DFT results

Task: estimate the DFT-LDA result for Sn₂CSi [P4̄m2, tetragonal].
Answer: ΔEf 0.67 eV atom⁻¹